crystal & symmetry & system & experiment & functional & remark & result \\
\hline
V12GaCoRh2 & Fm-3 & - & - & GGA-PBEsol & - & formation energy -0.27 eV/atom \\
Sc3SiS2 & C2/m & - & - & r²SCAN & - & DOS within ~0.4 eV of E$_{F}$ 0.307 states/eV per atom \\
TiNb$_{3}$C$_{2}$As$_{2}$ & P3m1 & silver-on-titanium substitution, site fraction 1/4 & - & WC & doubtful: it includes the strain energy of another functional's geometry & substitution energy E$_{sub}$ 5.13 eV \\
PtTe2 & P-3m1 & Ag substituting for Pt, 1 in 9 & - & r²SCAN & - & DOS within ~0.4 eV of E$_{F}$ 0.384 states/eV per atom \\
PtCoO$_{2}$ & R-3m & nickel-on-cobalt substitution, 25% Ni doping & - & PBEsol+SOC & doubtful & DOS within ~0.4 eV of E$_{F}$ 0.377 states/eV per atom \\
KMnCl$_{3}$ & P4/mbm & - & KMnCl3 (phase not stated): formation enthalpy -223.4 kcal/mol (298 K, solution calorimetry) & PET-OMat-S (machine-learned potential) & not the ground state & formation energy -1.62 eV/atom \\
NbPdSi & Pnma & - & - & HISS & - & DOS within ~0.4 eV of E$_{F}$ 0.395 states/eV per atom \\
Zr3TiO8 & Fmm2 & - & - & GW (G0W0@r2SCAN) & - & computed largest gap near E$_{F}$ 5.311 eV; computed electronic gap between occupied and empty levels 5.311 eV \\
Sr$_{3}$SSe$_{2}$ & P-3m1 & (11-20) face, thickness t = 8.7 Å & - & r2SCAN+D3(BJ)-ATM & - & surface formation energy 0.92 J/m² \\
MgSiO$_{3}$ perovskite & - & copper-on-magnesium substitution, site fraction 1/8 & - & r²SCAN & - & substitution energy E$_{sub}$ 5.42 eV \\
In$_{5}$Al$_{3}$As$_{2}$Sb$_{6}$ & Pm & - & - & SOGGA & - & computed electronic gap between occupied and empty levels 0.018 eV \\
Cd$_{2}$OS & Cm & (010) face, thickness t = 7.7 Å & - & HISS & - & computed band gap 2.75 eV \\
Au9Sn & C2/m & (100) surface, 18.6 Å film & - & HISS & - & DOS within ~0.2 eV of E$_{F}$ 0.235 states/eV per atom \\
InGaSSe & Pmn2$_{1}$ & (110) face, thickness t = 11.8 Å & - & PBEsol+D3 & doubtful: the cells may differ in a second way, such as a distortion that only some of them made, so their differences needn't come from the stated change & VBM depth below vacuum 5.40 eV \\
Sr$_{2}$Au$_{4}$ZnSi$_{3}$ & P-4m2 & neutral silicon-on-gold antisite (site 1 of 3), 30-atom simulation cell, with respect to the elemental phases & - & GGA-PBEsol & - & E$_{f}$ 0.65 eV \\
Ta$_{2}$Nb$_{2}$W$_{7}$Mo & P3m1 & titanium-on-niobium substitution (14-fold site), site fraction 1/6 & - & r2SCAN+SOC & doubtful: it includes the strain energy of another functional's geometry & substitution energy E$_{sub}$ 0.08 eV \\